Simulation summary

a (001) superlattice of perovskite SrTiO3 and CaHfO3 (1 and 1 cation planes in turn, stress-free) was studied in PBEsol (remark: not checked against measurements), where its E − 0.5 E(perovskite SrTiO3) − 0.5 E(perovskite CaHfO3) equals 124.4 meV per formula unit.